First-principles data

- HfZrSnS6 (P3m1), Se substituting for S (site 2 of 6), 1 in 24: HSE06@PBE theoretical widest DOS gap near the Fermi level EF 1.704 eV, theoretical electronic gap between occupied and empty levels 1.704 eV
- ordered Sc₀.₁₂₅Al₀.₈₇₅N (Pm): DFT-LDA theoretical widest DOS gap near the Fermi level EF 3.921 eV, theoretical electronic gap between occupied and empty levels 3.921 eV